Simulation summary

[r²SCAN] Ta3W (Cmcm): 5d-projected electron count per Ta site in the occupied bands = 4.0, centre of gravity of the occupied Ta 5d states with respect to the Fermi energy = -1.92 eV, 5d-projected electron count per W site in the occupied bands = 5.0, centre of gravity of the occupied W 5d states with respect to the Fermi energy = -1.98 eV
[r2SCAN+rVV10] TbZrSb (I4/mmm): 5p-projected electron count per Sb site in the occupied bands = 3.7, centre of gravity of the occupied Sb 5p states with respect to the Fermi energy = -3.22 eV
[r2SCAN+rVV10] Sr6Te5 (C2/m): 5s-projected electron count per Te site in the occupied bands = 1.8, Te 5s-band center vs. VBM (occupied states) = -11.59 eV, 5p-projected electron count per Te site in the occupied bands = 5.4, Te 5p-band center vs. VBM (occupied states) = -3.18 eV
[r2SCAN+U] TmNiO3 (P2_1/c): 5d-projected electron count per Tm site in the occupied bands = 1.2, Tm 5d-band center vs. VBM (occupied states) = -3.63 eV, 3d-projected electron count per Ni site in the occupied bands = 8.1, Ni 3d-band center vs. VBM (occupied states) = -3.69 eV, 2p-projected electron count per O site in the occupied bands = 5.0, O 2p-band center vs. VBM (occupied states) = -3.03 eV
[r²SCAN] SrSn2Ge2 (P-3m1): 5s-projected electron count per Sn site in the occupied bands = 1.5, centre of gravity of the occupied Sn 5s states with respect to the Fermi energy = -7.28 eV, 5p-projected electron count per Sn site in the occupied bands = 2.4, centre of gravity of the occupied Sn 5p states with respect to the Fermi energy = -3.80 eV, 4s-projected electron count per Ge site in the occupied bands = 1.6, centre of gravity of the occupied Ge 4s states with respect to the Fermi energy = -8.54 eV
[r²SCAN] La6RuZn5 (Immm): 5d-projected electron count per La site in the occupied bands = 2.6, centre of gravity of the occupied La 5d states with respect to the Fermi energy = -1.70 eV, 4f-projected electron count per La site in the occupied bands = 0.2, centre of gravity of the occupied La 4f states with respect to the Fermi energy = -1.07 eV, 4d-projected electron count per Ru site in the occupied bands = 7.4, centre of gravity of the occupied Ru 4d states with respect to the Fermi energy = -1.74 eV
[r²SCAN] Th3Si2 (P4/mbm): 6d-projected electron count per Th site in the occupied bands = 2.9, centre of gravity of the occupied Th 6d states with respect to the Fermi energy = -1.69 eV, 5f-projected electron count per Th site in the occupied bands = 0.4, centre of gravity of the occupied Th 5f states with respect to the Fermi energy = -1.26 eV, 3p-projected electron count per Si site in the occupied bands = 2.7, centre of gravity of the occupied Si 3p states with respect to the Fermi energy = -2.34 eV
[r²SCAN] Hf3NiIr2GaAl2 (Amm2): 5d-projected electron count per Hf site in the occupied bands = 3.0, centre of gravity of the occupied Hf 5d states with respect to the Fermi energy = -2.92 eV, 3d-projected electron count per Ni site in the occupied bands = 8.9, centre of gravity of the occupied Ni 3d states with respect to the Fermi energy = -2.20 eV, 5d-projected electron count per Ir site in the occupied bands = 7.9, centre of gravity of the occupied Ir 5d states with respect to the Fermi energy = -3.37 eV
[r2SCAN+rVV10] Rb3Ce3HfS8 (R-3m): 4p-projected electron count per Rb site in the occupied bands = 6.0, Rb 4p-band center vs. VBM (occupied states) = -11.81 eV, 5d-projected electron count per Ce site in the occupied bands = 1.7, 4f-projected electron count per Ce site in the occupied bands = 1.2, Ce 4f-band center vs. VBM (occupied states) = -0.32 eV, 5d-projected electron count per Hf site in the occupied bands = 2.5
[r²SCAN] LaMnSi2 (Pnma): 3p-projected electron count per Si site in the occupied bands = 3.0, centre of gravity of the occupied Si 3p states with respect to the Fermi energy = -3.32 eV
[r²SCAN] Au2Sn2Bi (P4/mbm): 5d-projected electron count per Au site in the occupied bands = 9.6, centre of gravity of the occupied Au 5d states with respect to the Fermi energy = -4.81 eV, 5s-projected electron count per Sn site in the occupied bands = 1.8, centre of gravity of the occupied Sn 5s states with respect to the Fermi energy = -6.64 eV, 5p-projected electron count per Sn site in the occupied bands = 2.4, centre of gravity of the occupied Sn 5p states with respect to the Fermi energy = -3.60 eV
[r²SCAN] ZnCrIrO6 (P42nm): 2p-projected electron count per O site in the occupied bands = 4.9, centre of gravity of the occupied O 2p states with respect to the Fermi energy = -3.97 eV
[r2SCAN+rVV10] Tl3AcU2Te6 (C2/m): 6s-projected electron count per Tl site in the occupied bands = 1.9, Tl 6s-band center vs. VBM (occupied states) = -5.42 eV, 6p-projected electron count per Tl site in the occupied bands = 1.0, 6d-projected electron count per Ac site in the occupied bands = 1.9, 5f-projected electron count per Ac site in the occupied bands = 0.4, Ac 5f-band center vs. VBM (occupied states) = -3.55 eV
[r²SCAN] In7Ga2Sn2 (C2/m): 5s-projected electron count per In site in the occupied bands = 1.3, centre of gravity of the occupied In 5s states with respect to the Fermi energy = -4.62 eV, 5p-projected electron count per In site in the occupied bands = 1.7, centre of gravity of the occupied In 5p states with respect to the Fermi energy = -3.68 eV, 4s-projected electron count per Ga site in the occupied bands = 1.4, centre of gravity of the occupied Ga 4s states with respect to the Fermi energy = -5.28 eV
[r²SCAN] AgAuBi (F-43m): 6p-projected electron count per Bi site in the occupied bands = 3.5, centre of gravity of the occupied Bi 6p states with respect to the Fermi energy = -3.21 eV
[r2SCAN+rVV10] AgMg2GaTe4 (I-42m): 4d-projected electron count per Ag site in the occupied bands = 9.9, Ag 4d-band center vs. VBM (occupied states) = -3.34 eV, 4s-projected electron count per Ga site in the occupied bands = 1.1, Ga 4s-band center vs. VBM (occupied states) = -6.99 eV, 4p-projected electron count per Ga site in the occupied bands = 1.9, 5s-projected electron count per Te site in the occupied bands = 1.8